{"formula": "MnPd4Cu4", "sg": "I4/mmm", "xc": "HSE06", "remark": "doubtful: it includes the strain energy of another functional's geometry", "ΔEf [eV atom⁻¹]": -0.27}
{"formula": "sulvanite VCu3S4", "xc": "PBEsol", "ΔEf [eV atom⁻¹]": -0.64}
{"formula": "IrZr6Sb2", "sg": "P-62m", "xc": "HSE06", "remark": "doubtful: it includes the strain energy of another functional's geometry", "ΔEf [eV atom⁻¹]": -0.84}
{"formula": "Ga2SbAs", "sg": "Cmmm", "xc": "r²SCAN", "ΔEf [eV atom⁻¹]": -0.24}
{"formula": "Ga2TeSe4", "sg": "C2/m", "xc": "r²SCAN+D3(BJ)", "ΔEf [eV atom⁻¹]": -0.50}
{"formula": "Cd6S4TeSe", "sg": "C2", "xc": "r²SCAN", "ΔEf [eV atom⁻¹]": -0.62}
{"formula": "BaNb2O6", "sg": "Pbam", "xc": "LDA", "remark": "doubtful: it includes the strain energy of another functional's geometry", "ΔEf [eV atom⁻¹]": -3.28}
{"formula": "TaLaSrBaO6", "sg": "Cm", "xc": "SCAN", "remark": "doubtful: it includes the strain energy of another functional's geometry", "ΔEf [eV atom⁻¹]": -3.43}
{"formula": "SnCd2K2Rb2Si", "sg": "Amm2", "xc": "r²SCAN", "ΔEf [eV atom⁻¹]": -0.18}
{"formula": "Sn3ZrSe8", "sg": "P2/m", "xc": "r²SCAN+D3(BJ)", "ΔEf [eV atom⁻¹]": -0.69}
{"formula": "Ag2CuNi4", "sg": "Cmcm", "xc": "PBEsol", "ΔEf [eV atom⁻¹]": 0.16}
{"formula": "Ru8Ir", "sg": "I4/mmm", "xc": "optPBE-vdW", "remark": "doubtful: it includes the strain energy of another functional's geometry", "ΔEf [eV atom⁻¹]": 0.09}
{"formula": "Al2Ag2Y", "sg": "P4/nmm", "xc": "LDA", "remark": "doubtful: it includes the strain energy of another functional's geometry", "ΔEf [eV atom⁻¹]": -0.38}
{"formula": "Ge4SSe3", "sg": "Cmc21", "xc": "HSE06", "remark": "doubtful: it includes the strain energy of another functional's geometry", "ΔEf [eV atom⁻¹]": -0.20}
{"formula": "AlBiTe3", "sg": "P21/m", "xc": "PBEsol", "ΔEf [eV atom⁻¹]": -0.21}
{"formula": "Cr9W2Mo2", "sg": "R3m", "xc": "r²SCAN+rVV10", "ΔEf [eV atom⁻¹]": 0.29}